First-principles data

clean (110)-oriented RuAl surface, surface Ru atom (bonded to 6 Al and 4 Ru, and to Cl of the adsorbate; 0.2 Å above the adsorbate-free surface's top heavy atom; one of 4 alike) beside intact adsorbed NbCl5, surface concentration Γ = 1.00 nm⁻² | RPBE ΔSCF on r2SCAN+rVV10 geometries (remark: its lab check passed, but had no case like this; at best metastable, as a reacted form is lower) | ΔE<sub>B</sub>(Ru 3d5/2) relative to the substrate line 0.26 eV